Formula, Space group, Case, Functional, Result
Ti2PSe2, R-3m, "sheet, 1 layer", rVV10, density of states within about 0.2 eV of the Fermi level 0.425 states/eV per atom
As1 Hg1 P1, P3m1, -, r²SCAN+D3(BJ), theoretical widest gap near the Fermi level 0.603 eV; theoretical gap between filled and empty levels 0.603 eV
InTe-I, -, "Sn atom occupying an In lattice site (4-fold site), on 1 of 16 sublattice sites", PET-OMat-S (machine-learned potential), substitution energy 0.57 eV
Au1 Pd4 Pt3, C2/m, "neutral Pd monovacancy (next to 3 Au, 4 Pd and 5 Pt), 32-atom host supercell, chemical potentials taken from the elemental phases", DFT-PBEsol, formation energy 1.19 eV